Computed values

According to rev-vdW-DF2, the reaction ZnF* → Zn* + F* on Ru(0001) (remark: this method puts whole depositions too far uphill) has a surface reaction energy ΔE, each adsorbate in its own cell of 0.11 eV.